## monoclinic hafnium(IV) oxide, Sr-Ti pair (Sr$_\text{Hf}$–Ti$_\text{Hf}$), charge -1, spin 1/2, about C1 symmetry, nucleus: Hf with 7 O at 2.02 to 2.30 Å, 2.13 Å from the atom with the most spin
DD-PBE0 on HSE06 geometries results
remark: this charge is never the stable one; the isotropic part lacks core polarization
isotropic ¹⁷⁷Hf hyperfine coupling a: -11.1 MHz
axial ¹⁷⁷Hf hyperfine coupling b (A∥ = a + 2b): 0.75 MHz